DFT-PBE predicts that Nb2C (P-3m1) (+0.75% uniaxial strain along [11-20]) has a lattice constant a of 3.124 angstrom, a c of 4.975 angstrom, a theoretical density of 7.761 g/cc, a mean NN distance of 2.183 angstrom, a shortest C–neighbor distance in the first coordination shell of 2.183 angstrom and a d_max from C to its first coordination shell of 2.200 angstrom. In experiments on unstrained Nb2C (Mo2C type, P-3m1), the density is 7.85 g/cm³ (x-ray). In experiments on unstrained Nb2C (Mo2C type, pseudohexagonal, P-3m1), a = 3.128, c = 4.974 Å.

r2SCAN+rVV10 predicts that Sc4AlN5 (C2/m) has a formation enthalpy of -2.05 eV per atom.

revPBE+D3(BJ) gives SD-Li2PNO2 (biaxially strained by +2% in the (010) plane) a calculated minimum direct band gap of 5.878 eV.

DFT-PBE predicts that SnTiSr2O6 (I4/m, No. 87) has a calculated minimum direct band gap of 2.912 eV.

mBJ gives SnGeSiO6 (P2, No. 3) a calculated band gap of 5.57 eV.

DFT-r2SCAN gives ZnCdSSe (Pmm2, No. 25) a Debye characteristic temperature from elastic data of 245.7 K.

DFT (LDA) gives wurtzite BN (remark: doubtful: it includes the strain energy of another functional's geometry) a total-energy difference E − E_P63/mmc of -43.21 meV/atom.

DFT-PBEsol gives chalcopyrite ZnSiAs2 a lowest zone-center optical phonon frequency (negative if imaginary) of 70.87 cm⁻¹.